Computed values

We ran DFT-r2SCAN on AgCu2Sn intermetallic in P-6m2 (ε_biax = +1.6% in the (0001) plane) and found that its density of states N(E) averaged over approximately EF ± 0.2 eV is 0.399 states/eV per atom, its mean Fermi velocity ⟨vF⟩ is 9.658 10⁵ m/s, its E_strain is 3.710 meV per atom and its average in-plane stress (tensile positive) is 2.087 GPa.

We ran PET-OMat-S+D3(BJ) (machine-learned potential) on Ga4SeS3 in P-3m1 (P-3m1 order with 17% unlike pairs) and found that its volume per atom is 22 Å3/atom.